{"compound": "N2 adsorbed on the Si-terminated (112) surface of tetragonal MoSi2 precovered with Si at 16.9 nm⁻²", "system": "in-plane cell area 1.24 nm²", "method": "rev-vdW-DF2", "remark": "the surface itself rearranges; the layer rearranges into a lower form than its reference; the layer has a lower arrangement that the search missed", "N-N bond length within the adsorbate [Å]": 1.10}